Simulation summary

Calculations on NaBP$_2$O$_7$ [#39] with HSE yield a theoretical minimum direct energy gap of 7.77 eV.

Calculations on NiZrTiN2 [I4mm] with r²SCAN yield a volume of 11.1 Å3/atom.